Simulation summary

formula	symmetry	functional	remark	area-normalised bulk conductance in the ballistic limit ([100] direction, 300 K) [×10¹⁵ S/m²]
TaAs	I41md, no. 109	PBEsol + non-self-consistent spin-orbit coupling on rescaled r2SCAN geometries	not checked against measurements	0.0330